Calculated properties

Formula, Symmetry, Functional, Remark, "E − E(P4/mmm, form 1) [meV/atom]"
orthorhombic BaCaZr2O6, "Cmmm, No. 65", PBE, doubtful: it includes the strain energy of another functional's geometry, -17.46